Calculated properties

Q: What does HSE06-D3(BJ)//r2SCAN+rVV10 with a CCSD(T) cluster correction give for the reaction N-H* + PO(OMe)3 → N-PO(OMe)2* + MeOH (first ligand exchange) on β-phase Si3N4(0001) at coverages of 6.0 NH2 nm⁻² and 6.0 NH nm⁻² (cell area 1.50 nm²) (remark: r2SCAN+rVV10 missed its lab check on barriers)?
A: The activation barrier (from the adsorbed state) is 1.86 eV, the transition-state energy (relative to the separated reactants) is 1.18 eV, the reverse barrier (from the adsorbed products) is 1.91 eV and the overall barrier (largest rise from any state to a later one, desorption included) is 1.86 eV.

Q: What does r2SCAN+rVV10 give for the etch step (*Si)(*SiH)2Si(OCH3) + HCl(g) → (*Si)(*SiH)SiCl(OCH3) + *SiH2 (HCl breaking the Si-Si chain bond) on Si(110), with one H on each top Si atom (1.25 nm² cell) (remark: this method missed its lab check on barriers)?
A: The activation barrier (from the adsorbed state) is 1.56 eV, the transition-state energy (relative to the separated reactants) is 1.32 eV, the reverse barrier is 1.07 eV and the overall barrier (largest rise from any state to a later one) is 1.56 eV.

Q: What does r2SCAN+rVV10 with HSE06 band edges give for Mn incorporated on the Mg sublattice (MnMg) in ordered Mg0.5Zn0.5Se (space group No. 115) (alloy with ordered site occupancies, growth conditions best suited to forming the defect, μ_Mn − μ_Mn(elemental) = -1.79 eV, μ_Mg − μ_Mg(elemental) = -2.75 eV) (remark: the defect may not keep this charge in a larger cell; an unsure finite-size correction; not checked against measurements)?
A: The formation energy with Fermi level at valence band top (charge +3) is 0.53 eV.

Q: What does r²SCAN give for a Ga atom (bonded to 5 O; 2.65 Å from the defect) at interstitial H (charge +1; as a hydroxyl; nearest metals Ga at 2.4 Å, Ga at 2.7 Å, Ga at 3.1 Å, Ga at 3.3 Å and Ga at 3.3 Å) in amorphous Ga2O3 (remark: such values missed their lab check; a learned potential made the glass)?
A: The quadrupole coupling C_Q of ⁷¹Ga is -20.2 MHz and the field-gradient asymmetry η is 0.24.